- HfCp(NMe2)3 on bare Pd(111), coverage 0.95 per nm², intact: vdW-DF2 shortest adsorbate–surface N–Pd distance 2.34 Å